{"formula": "a-InGaO (In:Ga = 1:5)", "case": "O atom (bonded to 3 Ga; 2.83 Å from the defect) at an O vacancy holding two H (charge 0; as two H on metals; the missing O was bonded to 3 Ga; nearest metals Ga at 2.0 Å, Ga at 2.1 Å, Ga at 2.5 Å, Ga at 3.4 Å and In at 3.5 Å)", "xc": "HSE06 on r2SCAN geometries", "remark": "such values missed their lab check; a learned potential made the glass", "electric quadrupole coupling constant C_Q of the O-17 nucleus [MHz]": 5.09}
{"formula": "titanium (Ti)", "sg": "P63/mmc", "case": "Pd interstitial defect", "xc": "DFT-r2SCAN", "remark": "not checked against measurements", "solution energy of Pd relative to bulk Pd [eV]": 1.20}
{"formula": "magnesium oxide (MgO)", "case": "Mg-site B next to Mg-site Ga, charge +1, spin 1/2, about Cs symmetry, nucleus: O with 5 Mg at 1.97 to 2.05 Å, 2.76 Å from the atom with the most spin", "xc": "DD-PBE0 on HSE06 geometries", "remark": "this charge is never the stable one", "¹⁷O A_iso [MHz]": -40.5, "uniaxial hyperfine constant b of the oxygen-17 nucleus (A∥ = a + 2b) [MHz]": -4.67, "CQ(¹⁷O) [MHz]": 1.61, "net spin within the atom's Voronoi cell [electrons]": 0.041}
{"formula": "C diffusion along the coincidence interface of Ru(0001) with Si-terminated 3C-SiC(111)", "case": "coincidence-site match of 4:3 surface cells, θ = 30°, SiC strain 1.4%, 1.4%", "xc": "RPBE", "remark": "the same calculation in r2SCAN missed its lab check; an idealized interface", "energy difference between substitutional C and the most stable state of C there [eV]": 1.22, "excess energy of C on an interstitial site over the most favorable C configuration there [eV]": 0.00}
{"formula": "copper dialuminide (CuAl2)", "sg": "I4/mcm", "case": "randomly placed Ta atoms on Al sites, 2.9 defects per 100 lattice sites, i.e. 4% of the Al sublattice", "xc": "LDA on PBEsol geometries", "N(EF) [states/(eV atom)]": 0.34}
{"formula": "supported Re cluster (2 atoms) on clean TiO2(110) in the rutile structure", "case": "before reaction with the surface", "xc": "DFT-PBEsol", "remark": "the same calculation in r2SCAN+rVV10 missed its lab check; the heaped form may be barely stable, or a saddle; depends on the slab's thickness", "E(heaped or upright) − E(flat-lying) [eV]": 2.00}
{"formula": "a-InGaO (In:Ga = 2:1)", "case": "In atom (bonded to 5 O; to 6 O without the defect; 3.12 Å from the defect) at two interstitial H from a split H2 (charge 0; as one H on metal and a hydroxyl; the metals nearest to either H are In at 1.7 Å, Ga at 2.5 Å, In at 2.7 Å, In at 2.8 Å and In at 3.0 Å)", "xc": "LAK on r2SCAN geometries", "remark": "such values missed their lab check, which had only other elements; a learned potential made the glass", "¹¹⁵In quadrupolar coupling constant C_Q [MHz]": 234}
{"formula": "the reaction CH3C(O)2CHC(C)O* → CH3C(O)O* + CHC(C)O* on Ir(100)", "xc": "rev-vdW-DF2", "remark": "this method missed its lab check", "forward activation barrier from the adsorbed reactant [eV]": 0.84}
{"formula": "dangling bond of N3≡Ga• type near the SiO2 interface with both polar faces of Al0.25Ga0.75N", "case": "0.6 Å into the Al0.25Ga0.75N from interface 1, the metal face, (0001), of Al0.25Ga0.75N against SiO2, total charge 0, reaction: Ga• + HCl → Ga-Cl + H", "xc": "HISS", "remark": "one path at one site in one model; not checked against measurements", "total-energy change from separated reactants to separated products [eV]": -0.09}
{"formula": "platinum (Pt)", "sg": "Fm-3m", "case": "Mn on Pt's site at the top of the slip by 1/6[11-2] on (111)", "xc": "DFT-r2SCAN", "manganese Bader net charge at the nearest site to the fault plane [e]": 1.13, "nearest-neighbour distance of Mn at the site closest to the fault plane [Å]": 2.743, "QTAIM charge of Mn at a site remote from the fault [e]": 1.13, "distance between Mn and its closest neighboring atom, far from the fault [Å]": 2.752, "relaxation volume Ω_rel in the bulk-like region distant from the fault [Å^3]": -1.1}
{"formula": "gaseous YCl3(NHMe2)", "case": "name: trichloro(dimethylamine)yttrium", "xc": "G0W0@ωB97X-D3(BJ)//ωB97X-D3(BJ)", "remark": "not checked against measurements", "binding energy of occupied level 1 counted down from the HOMO, degenerate levels counted once [eV]": 11.2, "binding energy of occupied level 2 counted down from the HOMO, degenerate levels counted once [eV]": 11.4, "binding energy of occupied level 3 counted down from the HOMO, degenerate levels counted once [eV]": 11.9, "binding energy of occupied level 4 counted down from the HOMO, degenerate levels counted once [eV]": 12.1, "binding energy of occupied level 5 counted down from the HOMO, degenerate levels counted once [eV]": 12.3, "binding energy of occupied level 6 counted down from the HOMO, degenerate levels counted once [eV]": 14.8}
{"formula": "rock salt GaN with Li on 12.5% of the cation sites and P on 12.5% of the cation sites", "case": "stress-free, one quasi-random Ga36Li6P6N48 cell", "xc": "r2SCAN+rVV10", "cell volume normalised by the number of cation sites [Å^3]": 18.36}
{"formula": "RhCl(CO)2 adsorbed on Al/Rh-terminated RhAl(110) precovered with 15.8 Al per nm²", "case": "1.01 nm² cell", "xc": "r2SCAN+rVV10//rev-vdW-DF2", "remark": "the same calculation in rev-vdW-DF2 missed its lab check on clean surfaces; the surface itself rearranges; a bond is so stretched that an adsorbate may be little more than its pieces; an adsorbed state may be short-lived; it may split as it lands", "Ead (negative = bound) [eV]": -3.67}
{"formula": "alpha-Al2O3", "sg": "R-3c", "case": "Mo on Al's site, charge 0, spin 3/2, about C3 symmetry, nucleus: Al with 6 O at 1.84 to 2.02 Å, 2.7 Å from the atom with the most spin", "xc": "DD-PBE0 on HSE06 geometries", "remark": "the isotropic part lacks core polarization", "isotropic hyperfine parameter a for ²⁷Al [MHz]": -2.44, "²⁷Al anisotropic hyperfine constant b (A∥ = a + 2b) [MHz]": 0.72}
{"formula": "silicon carbide (SiC)", "sg": "F-43m", "case": "V on Si's site at the C core of the 30° Shockley partial, Burgers vector 1/6⟨112⟩, line along ⟨110⟩, glide plane (111), core structure: glide set, with its core atoms paired along the line, one defect per 12.3 Å of line", "xc": "DFT-r2SCAN", "nearest-neighbour distance of V in the bulk, charge state +1 [Å]": 1.92, "Löwdin atomic charge on V in the bulk (q = +1) [e]": 1.18}
{"formula": "Ni3Si", "sg": "Pm-3m", "case": "Cu on Ni's site, rich limits set by the pure elements or spontaneous vacancies, ignoring other compounds", "xc": "PBEsol on r2SCAN geometries", "remark": "not checked against measurements", "Cu impurity formation energy in the Ni-rich limit, referenced to bulk Cu [eV]": 0.44, "Cu impurity formation energy in the Si-rich limit, referenced to bulk Cu [eV]": -0.27}
{"formula": "near-interface As dangling bond with two As-Ga back bonds in Al2O3/As-terminated GaAs(001)", "case": "0.7 Å into the GaAs from interface 1, the upper As-terminated (001) face of GaAs against Al2O3, total charge 0, reaction: among the atoms of As-H + HF, a step that breaks As-H and F-H and forms As-As and H-H", "xc": "RPBE", "remark": "one path at one site in one model; the start was held apart, and is no minimum; not checked against measurements", "total-energy change from initial to final state [eV]": -1.50}
{"formula": "Mo3Si", "sg": "Pm-3n", "case": "free-standing 0.78 nm diameter [100] nanowire, 16 atoms per repeat, as Mo12Si4", "xc": "DFT-r2SCAN", "remark": "not checked against measurements; magnetic here, unlike the bulk, perhaps spuriously", "excess energy with respect to bulk at 0 K [eV/atom]": 1.459, "energy relative to bulk, normalised to the nominal surface area (T = 0 K) [J m-2]": 3.12}
{"formula": "gas-phase abstraction Ru(acac)3 + H → Ru(CH3C(O)CHC(CH2)O)(acac)2 + H2", "case": "acac: acetylacetonate", "xc": "r2SCAN-D4//ωB97X-D3(BJ)", "remark": "the same calculation in ωB97M-V missed its lab check on transition metals' reaction enthalpies", "ΔHr(T = 298 K) [kJ mol⁻¹]": -71.7}
{"formula": "gas-phase ligand exchange between Ti(CH3CH(CH3)O)4 and SiH4 yielding Ti(CH3CH(CH3)O)3(SiH3) and CH3CH(CH3)OH", "xc": "PW6B95-D3(BJ)//ωB97X-D3(BJ)", "remark": "not checked against measurements", "enthalpy of activation at 298 K (singlet pathway, from separated reactants) [kJ mol⁻¹]": 151.7}
{"formula": "monoclinic zirconia", "case": "Zr-site Mn, charge +1, spin 2, about C1 symmetry, nucleus: O with 1 Mn at 1.83 Å and 2 Zr at 2.13 to 2.20 Å, 1.83 Å from the atom with the most spin", "xc": "r2SCAN on HSE06 geometries", "CQ(¹⁷O) [MHz]": -3.46, "net spin within the atom's Voronoi cell [electrons]": 0.154}
{"formula": "gas-phase ion-pair formation e⁻ + Zr(SiMe3)(OMe)3 → Zr(SiMe3)(OMe)2⁺ (rearranged) + OCH3⁻ + e⁻", "xc": "PBE0-D3(BJ)//ωB97X-D3(BJ)", "remark": "not checked against measurements", "thermodynamic threshold (T = 0 K) [eV]": 8.92}
{"formula": "Pca2_1 HfO2 (011) slab in vacuum (8 cation layers)", "case": "polar direction c, 37 Å² surface cell with 2 H⁺ attached to the negative face and 2 OH⁻ to the positive face", "xc": "one-shot HSE06 on r2SCAN+rVV10 orbitals and geometries", "remark": "not checked against measurements; includes the effect of the field from its faces' net charge; the bare film is only metastable; it may have no barrier to the lower form; only metastable", "E(products) − E(reactants) per pair of charges put on the faces when the bare slab takes up H2O [eV]": -1.389}
{"formula": "A-lanthanum oxide", "case": "La-site Co, spin-polarized, total moment 3 μB at charge state -1 and 2 μB at charge state -2, not the lowest-energy structure but a metastable one at charge state -2", "xc": "HISS", "remark": "it has rearranged away from the named sites; such values missed their lab check", "E_rel (q = -1, from the q = -2 geometry) [eV]": 1.79}
{"formula": "bixbyite yttrium oxide", "case": "O-site N next to a vacancy on the O sublattice, charge 0, spin 1/2, about C1 symmetry, nucleus: O with 4 Y at 2.22 to 2.35 Å, 2.22 Å from the atom with the most spin", "xc": "DFT-HSE06", "oxygen-17 hyperfine interaction tensor eigenvalue closest to zero [MHz]": -9.56, "¹⁷O principal hyperfine coupling constant (middle by magnitude) [MHz]": -10.1, "largest-magnitude principal value of the ¹⁷O hyperfine tensor [MHz]": -19.2, "core-polarization contribution to the ¹⁷O isotropic hyperfine coupling constant [MHz]": 2.20}
{"formula": "germanium (Ge)", "case": "Na at a substitutional site, charge state -3, Na relaxed off-center, resembling an interstitial–vacancy pair, free-carrier scattering neglected", "xc": "r2SCAN + T-matrix and Boltzmann transport", "remark": "this method missed its lab check on dopants that give free carriers; rough, as it's largely extrapolated to long waves; rough, as an atom is too loosely held to be harmonic", "lattice thermal conductivity at 300 K for a defect concentration of 1 × 10²¹ cm⁻³ [W/(m K)]": 7.83}
{"formula": "Mg3CdTe4", "sg": "P-43m", "case": "Sb on Mg's site, an ordered alloy, in the growth that favours it most, with chemical potentials relative to the elements of 0 eV for Sb and -1.83 eV for Mg", "xc": "r2SCAN+rVV10 with HSE06 band edges", "remark": "not checked against measurements", "energy of formation for net charge +2 with the electron chemical potential at the VBM [eV]": -0.32, "energy of formation for net charge +1 with the electron chemical potential at the VBM [eV]": -0.04, "energy of formation for net charge 0 with the electron chemical potential at the VBM [eV]": 1.69, "energy of formation for net charge -1 with the electron chemical potential at the VBM [eV]": 3.97, "energy of formation for net charge -2 with the electron chemical potential at the VBM [eV]": 6.86, "energy of formation for net charge -3 with the electron chemical potential at the VBM [eV]": 9.95}
{"formula": "Mg-segregated Cu(111)/W(110) coincidence interface", "case": "lowest-energy site, 1 solute atom per 1.11 nm², 10:8 coincidence of surface unit cells, 5.3° in-plane rotation, W strained by -0.3% and -2.3%", "xc": "DFT-r2SCAN", "remark": "an idealized interface, with no sites tried inside the W", "shortest Mg-Cu distance from the solute [Å]": 2.55, "QTAIM charge of the Mg solute [e]": 1.59, "Voronoi cell volume of the Mg solute [Å^3]": 12.4}
{"formula": "SiH3SiH2SiH2 adsorbed on Ni/Si-terminated NiSi(111) precovered with 1.3 iPr-amd per nm²", "case": "1.54 nm² cell, iPr-amd: N,N'-diisopropylacetamidinate", "xc": "rev-vdW-DF2", "net adsorbate charge (Bader partitioning of the electron density) [e]": -0.15, "work function change upon adsorption, ΔΦ [eV]": 0.08, "highest unscaled harmonic adsorbate frequency ω_max [cm-1]": 2166}
{"formula": "excess Be atom in non-crystalline Ta4N", "case": "initial guess: largest voids, structure relaxed, mean across sites", "xc": "DFT-r2SCAN", "remark": "a learned potential made the glass", "magnetic moment of Be at rest [μB]": 0, "separation of the beryllium atom from its closest neighbor in the relaxed state [Å]": 2.15}
{"formula": "heavily Tl-doped 4H-SiC (P6_3mc) with 2.78% substitution on the C sublattice (1.3×10²¹ cm⁻³)", "case": "periodically repeated neutral dopants, h site coordinated by 4 Si, r2SCAN lattice constants of the pristine host, site symmetry 3m, no SOC", "xc": "LAK on r2SCAN geometries", "remark": "not checked against measurements; another form is close in energy, and other methods may prefer it", "doping-induced valence band edge shift (aligned at the host cores) [eV]": -0.178, "spectral weight retained by the valence band edge [%]": 81, "VBM weight on Tl [%]": 0.7, "VBM exchange splitting ΔEex (minority − majority) [eV]": 0.012, "host-core-aligned shift of the conduction band minimum (CBM) with doping [eV]": -0.036, "spectral weight retained by the conduction band edge [%]": 84}
{"formula": "reaction cyclo[CCCHCHCH]* → CHCHCCCH* on Co/Si-terminated CoSi(100) precovered with 16.2 Si per nm²", "case": "slab cell with a surface area of 1.17 nm²", "xc": "rev-vdW-DF2", "remark": "this method missed its lab check on clean surfaces' barriers; the surface itself rearranges; the layer rearranges into a lower form than its reference; an adsorbed state may be short-lived; the barrier may be far too high, as the path may not begin at the reactant's lowest pose; the layer is metastable", "reverse activation barrier from the adsorbed product [eV]": 1.01}